Relaxed structures from a DFT study of the aqueous cleavage of the Si-Si bond of SiH(SiH3)2-SiH3 (a cluster model of silicon) by water; 4 further explicit waters

They can include metastable forms and fragments. Learned potentials proposed many of the starting structures.

The reactants' complex (20 H, 5 O and 4 Si atoms, singlet), relaxed in B3LYP-D4 in a continuum of water:
29
pbc="F F F"
Si -1.189 -0.156 -3.267
Si -0.315 0.675 -1.255
Si -1.668 2.412 -0.447
Si 1.859 1.478 -1.612
O -1.56 -0.039 2.446
O -1.478 -2.529 1.322
O 0.966 0.989 2.409
O 1.018 -2.935 0.285
O 2.559 -0.897 1.253
H -0.35 -1.268 -3.788
H -1.225 0.923 -4.29
H -2.574 -0.665 -3.075
H -0.278 -0.425 -0.26
H -3.04 1.927 -0.142
H -1.089 3.007 0.786
H -1.77 3.481 -1.476
H 2.774 0.383 -2.03
H 2.404 2.108 -0.38
H 1.837 2.504 -2.688
H -0.651 0.356 2.44
H -1.83 -0.039 3.376
H -1.515 -1.642 1.765
H -1.679 -3.17 2.02
H 1.558 0.323 1.975
H 1.041 1.788 1.866
H 0.929 -2.843 -0.675
H 2.011 -1.644 0.9
H 0.102 -2.795 0.64
H 3.154 -1.305 1.9

The products' complex (20 H, 5 O and 4 Si atoms, singlet), relaxed in B3LYP-D4 in a continuum of water:
29
pbc="F F F"
Si -0.234 -1.041 -3.455
Si -1.427 0.177 -1.84
Si -1.069 2.495 -2.074
Si 2.042 1.146 0.371
O -0.958 -0.385 -0.346
O 0.576 -2.56 0.174
O 0.871 -2.459 2.891
O -1.717 0.888 1.833
O -0.116 -0.083 3.796
H -0.636 -0.578 -4.81
H -0.515 -2.498 -3.349
H 1.23 -0.832 -3.299
H -2.887 -0.062 -2.045
H 0.37 2.819 -2.25
H -1.573 3.233 -0.884
H -1.806 2.979 -3.274
H 0.895 2.063 0.569
H 3.304 1.907 0.555
H 1.988 0.051 1.366
H 2.01 0.586 -1
H 0.033 -1.759 -0.033
H -1.512 1.83 1.723
H 1.437 -2.39 -0.236
H 0.389 -3.218 3.253
H 0.764 -2.528 1.907
H 0.257 -0.944 3.472
H -1.253 0.104 0.48
H 0.656 0.485 3.942
H -1.119 0.576 2.563

An intermediate (20 H, 5 O and 4 Si atoms, singlet), relaxed in B3LYP-D4 in a continuum of water:
29
pbc="F F F"
Si -1.876 2.468 -0.813
Si -0.376 0.827 -1.552
Si 1.576 0.602 -0.275
Si 0.812 2.672 -2.844
O -1.212 -0.634 -0.711
O -1.508 -0.528 1.923
O 0.169 -2.865 -0.307
O 2.177 -2.06 3.222
O -0.142 -2.653 2.208
H -2.429 3.265 -1.947
H -1.15 3.43 0.066
H -3.053 1.981 -0.03
H -0.566 0.18 -2.889
H 1.513 -0.269 0.936
H 2.69 0.071 -1.113
H 2.003 1.953 0.19
H 2.151 2.279 -3.418
H 0.038 3.069 -4.074
H 1.115 3.998 -2.197
H -2.056 -0.87 -1.13
H -0.279 -3.618 -0.722
H -1.473 -0.512 0.918
H -2.446 -0.607 2.155
H -0.367 -2.052 -0.555
H 0.754 -2.418 2.628
H 2.494 -1.262 2.766
H -0.723 -1.795 2.2
H 2.14 -1.812 4.161
H 0.023 -2.842 1.203

An intermediate (20 H, 5 O and 4 Si atoms, singlet), relaxed in B3LYP-D4 in a continuum of water:
29
pbc="F F F"
Si -1.435 2.465 1.478
Si -2.103 0.38 0.617
Si -1.996 -1.274 2.288
Si 0.582 -2.739 -0.524
O 0.482 1.354 -2.109
O 1.774 -0.553 -3.291
O -1.139 -0.034 -0.691
O 2.081 2.165 -0.312
O 1.808 -0.008 1.265
H -1.263 3.462 0.387
H -2.466 2.972 2.424
H -0.146 2.346 2.209
H -3.508 0.492 0.137
H -0.648 -1.325 2.91
H -2.98 -0.917 3.349
H -2.339 -2.624 1.769
H -0.415 -3.846 -0.811
H 1.451 -2.906 -1.771
H 1.478 -3.474 0.455
H -0.23 0.862 -1.563
H 0.988 0.625 -2.615
H 1.436 -0.776 -4.174
H 1.645 -1.364 -2.759
H 1.299 -0.672 0.745
H -0.541 -0.866 -0.563
H 1.774 2.962 0.147
H 1.139 1.746 -1.407
H 1.993 1.421 0.343
H 1.279 0.127 2.067
